First-principles data

Task: estimate the r2SCAN+rVV10 with HSE06 band edges result for cubic C(100) on top of Ag₃PSe₄(110).
Answer: VBM of C relative to Ag₃PSe₄ -0.838 eV and CBM of C relative to Ag₃PSe₄ 3.14 eV

Task: estimate the r2SCAN+rVV10 with HSE06 band edges result for MgTe(10-10) on top of hexagonal CdSe(11-20).
Answer: VBM of MgTe relative to CdSe -0.0148 eV and CBM of MgTe relative to CdSe 1.64 eV

Task: estimate the r2SCAN+rVV10 with HSE06 band edges result for R-3m MgAl2Se4(0001) on Pmc21 ScAlN2(110) [wurtzite (10-10)], fit 2.
Answer: VBM of MgAl₂Se₄ relative to ScAlN₂ -0.164 eV and CBM of MgAl₂Se₄ relative to ScAlN₂ -2.42 eV

Q: What does r2SCAN+rVV10 with HSE06 band edges give for SiO₂(101) [I-42d] on top of As₂O₅(101), lattice match 2?
A: The VBM of SiO₂ relative to As₂O₅ is -0.630 eV and the CBM of SiO₂ relative to As₂O₅ is 3.41 eV.

Task: estimate the r2SCAN+rVV10 with HSE06 band edges result for MoO₃(100) on top of tetragonal HfO₂(100).
Answer: VBM of MoO₃ relative to HfO₂ -1.78 eV and CBM of MoO₃ relative to HfO₂ -4.89 eV

Task: estimate the r2SCAN+rVV10 with HSE06 band edges result for FeP₂(010) on top of Sr₃V₂O₈(0001).
Answer: VBM of FeP₂ relative to Sr₃V₂O₈ -0.326 eV and CBM of FeP₂ relative to Sr₃V₂O₈ -3.94 eV

Q: What does r2SCAN+rVV10 with HSE06 band edges give for BaCu₄S₃(010) on top of RuAl₂(101)?
A: The VBM of BaCu₄S₃ relative to RuAl₂ is -0.524 eV and the CBM of BaCu₄S₃ relative to RuAl₂ is -0.252 eV.

Q: What does r2SCAN+rVV10 with HSE06 band edges give for LaOS(110) on top of V₂O₅(001)?
A: The VBM of LaOS relative to V₂O₅ is 2.43 eV and the CBM of LaOS relative to V₂O₅ is 2.11 eV.

Q: What does r2SCAN+rVV10 with HSE06 band edges give for rhombohedral Al₂O₃(01-12) on top of CuInSe₂(101)?
A: The VBM of Al₂O₃ relative to CuInSe₂ is -3.58 eV and the CBM of Al₂O₃ relative to CuInSe₂ is 3.87 eV.

Task: estimate the r2SCAN+rVV10 with HSE06 band edges result for V₂Se₉(110) on top of InGaN₂(100) [wurtzite (11-20)].
Answer: VBM of V₂Se₉ relative to InGaN₂ 0.409 eV and CBM of V₂Se₉ relative to InGaN₂ 0.349 eV

Q: What does r2SCAN+rVV10 with HSE06 band edges give for InAs(111)A on top of PbF₂(111), lattice match 3?
A: The VBM of InAs relative to PbF₂ is 3.62 eV and the CBM of InAs relative to PbF₂ is -1.51 eV.

Q: What does r2SCAN+rVV10 with HSE06 band edges give for InI(001) on top of cubic La₂O₃(110)?
A: The VBM of InI relative to La₂O₃ is 2.46 eV and the CBM of InI relative to La₂O₃ is -1.04 eV.